Calculated properties

r2SCAN meta-GGA predicts that Tb2FeCo2 (Cmce) has a shear modulus of 21 GPa and a Young's modulus of 58 GPa.
r2SCAN+rVV10 predicts that the (130) surface of BaYCuSe3 (Cmcm) has an ionization potential of 4.15 eV.